DFT results

* ZrGe<sub>2</sub>SiO<sub>8</sub> (C2): PBEsol mean distance from the Zr site to its 4 nearest neighbours 1.957 Å